DFT results

- zinc-blende SiGe (F-43m), +1.2% biaxial strain in the (110) plane: GFN1-xTB (tight binding) strain-induced change in total energy 3.022 meV per atom, avg. in-plane stress (+ = tension) 1.713 GPa
- Cd1 Ge1 In1 (F-43m, #216): revPBE density of states N(E) averaged over approximately EF ± 0.2 eV 0.566 states/eV per atom, avg. Fermi velocity vF 8.510 10⁵ m/s